Calculated properties

a single Ta adatom at a close-packed step of Al(100) by r²SCAN+rVV10 (remark: this method missed its lab check on metal adatoms; the adatom is metastable, as it's lower once it enters or rearranges the surface) -> adsorption energy at the step's foot, from the free atom (negative if bound) -5.695 eV